Calculated properties

Formula  Symmetry  Functional  Result
MoGaOBr$_{4}$  #5  rVV10  volumetric mass density 4.582 g/cc; nearest-neighbor distance averaged over all atoms 2.405 Å; a 12.97 Å; unit-cell parameter b 3.935 Å; c lattice constant 7.471 Å; β angle of the conventional unit cell 107.6 deg
AsVO$_{4}$  #141  DFT (r2SCAN)  volumetric mass density 4.408 g/cc; nearest-neighbor distance averaged over all atoms 1.782 Å; a 6.748 Å; c lattice constant 6.282 Å; average nearest-neighbor distance at the 8-coordinate As site 2.272 Å
Zr$_{2}$RuGe  #11  DFT (r2SCAN)  volumetric mass density 7.812 g/cc; nearest-neighbor distance averaged over all atoms 2.696 Å; a 5.477 Å; unit-cell parameter b 4.087 Å; c lattice constant 7.220 Å; β angle of the conventional unit cell 110.5 deg
WMo$_{6}$  #166  DFT (r2SCAN)  volumetric mass density 11.49 g/cc; nearest-neighbor distance averaged over all atoms 2.730 Å; a 4.460 Å; c lattice constant 19.11 Å; average nearest-neighbor distance at the 8-coordinate W site 2.731 Å
Y$_{3}$ZrSn$_{2}$  #115  DFT (r2SCAN)  volumetric mass density 5.960 g/cc; nearest-neighbor distance averaged over all atoms 3.181 Å; a 4.464 Å; c lattice constant 8.323 Å; mean radius of the first coordination shell around the yttrium site 3.363 Å
KBa$_{2}$O$_{6}$At  #148  DFT (r2SCAN)  volumetric mass density 5.926 g/cc; nearest-neighbor distance averaged over all atoms 2.191 Å; a 6.371 Å; c lattice constant 14.82 Å; average nearest-neighbor distance at the 6-coordinate K site 2.558 Å
ZrV$_{2}$N$_{3}$  #129  DFT (r2SCAN)  volumetric mass density 6.490 g/cc; nearest-neighbor distance averaged over all atoms 2.022 Å; a 3.046 Å; c lattice constant 12.97 Å; average nearest-neighbor distance at the 6-coordinate V site 2.138 Å
ordered Hf$_{1.5}$Zr$_{0.5}$Pd$_{3}$Ag  #107  DFT (r2SCAN)  volumetric mass density 11.86 g/cc; nearest-neighbor distance averaged over all atoms 2.792 Å; a 4.879 Å; c lattice constant 17.43 Å; average distance from Hf to its 10 nearest neighbors 2.844 Å; average distance from Zr to its 10 nearest neighbors 2.859 Å
Hf$_{4}$CN$_{3}$  #47  DFT (r2SCAN)  volumetric mass density 13.49 g/cc; nearest-neighbor distance averaged over all atoms 2.261 Å; a 3.225 Å; unit-cell parameter b 4.542 Å; c lattice constant 6.455 Å; average nearest-neighbor distance at the 6-coordinate Hf site 2.278 Å
Zr$_{2}$PdAl$_{3}$  #166  DFT (r2SCAN)  volumetric mass density 5.904 g/cc; nearest-neighbor distance averaged over all atoms 2.753 Å; a 5.345 Å; c lattice constant 12.61 Å; average nearest-neighbor distance at the 6-coordinate Pd site 2.608 Å
HfFeNiSi$_{2}$  #119  DFT (r2SCAN)  volumetric mass density 8.747 g/cc; nearest-neighbor distance averaged over all atoms 2.362 Å; a 3.711 Å; c lattice constant 9.626 Å; average nearest-neighbor distance at the 16-coordinate Hf site 2.954 Å
orthorhombic Ti2PtRuSi2  No. 31  DFT (r2SCAN)  volumetric mass density 8.494 g/cc; nearest-neighbor distance averaged over all atoms 2.479 Å; a 3.834 Å; unit-cell parameter b 6.299 Å; c lattice constant 7.254 Å; average nearest-neighbor distance at the 12-coordinate Ru site 2.721 Å